DFT results

| formula | space group | system | functional | remark | result |
|---|---|---|---|---|---|
| solid Co(C12H28NP2Se2)2 (C12H28NP2Se2 has SMILES CC(C)P(=[Se])(N=P([Se-])(C(C)C)C(C)C)C(C)C) | - | molecular crystal, space group P-1, 2 formula units per primitive cell | rev-vdW-DF2 | - | D_calc 1.641 g/cm3 |
| solid Mg2(tBu)4 | - | molecular crystal, space group P21/c, 4 formula units per primitive cell | rev-vdW-DF2 | - | D_calc 1.008 g/cm3; unit-cell length along the unique axis 11.071 Å |
| solid Ga3(CH2SiMe3)6(N3)3 (CH2SiMe3 has SMILES C[Si](C)(C)[CH2-]) | - | molecular crystal, space group P-1, 2 formula units per primitive cell | rev-vdW-DF2 | - | D_calc 1.259 g/cm3 |
| monoclinic (P21/c) ZrO2 with Se on 3.12% of the anion sites | - | stress-free, Zr32O62Se2 cell | r2SCAN+rVV10 | - | density (ρ) 5.951 g/cm3; effective polar phonon frequency 329 cm-1 |
| Ga/P co-doped tetragonal Hf0.5Zr0.5O2 (P42/nmc) with 6.25% Ga and 6.25% P on the cation sites | - | stress-free, one quasi-random Hf14Zr14Ga2P2O64 cell | r2SCAN+rVV10 | the tetragonal cell is distorted, and is tetragonal only on average | density (ρ) 7.808 g/cm3; effective polar phonon frequency 262 cm-1 |
| Al3Sc | Pm-3m | randomly placed In atoms on Al sites, 25.0 per 100 lattice sites, or 33% of the Al sites | DFT (PBEsol) | - | D_calc 4.75 g/cm3; (V − V_perfect)/V_perfect at equal number of lattice sites (uncertainty ≥ 0.5 pp) 10.2 % |
| monoclinic ZrO2 of space group P21/c doped with Al at a 3.12% cation-site fraction and Cl at a 1.56% anion-site fraction | - | stress-free, one quasi-random Zr31AlO63Cl cell | r2SCAN+rVV10 | - | density (ρ) 5.737 g/cm3; effective polar phonon frequency 347 cm-1 |
| orthorhombic TiSi2 (titanium disilicide) | Fddd | Zn randomly substituted for Si, 2.9 per 100 lattice sites, or 4% of the Si sites | DFT (PBEsol) | - | D_calc 4.27 g/cm3; (V − V_perfect)/V_perfect at equal number of lattice sites (uncertainty ≥ 0.5 pp) 0.8 % |
| cubic CoSi2 (cobalt disilicide) | Fm-3m | Ni randomly substituted for Co, 5.8 per 100 lattice sites, or 17% of the Co sites | DFT (PBEsol) | - | D_calc 5.08 g/cm3; (V − V_perfect)/V_perfect at equal number of lattice sites (uncertainty ≥ 0.5 pp) 0.3 % |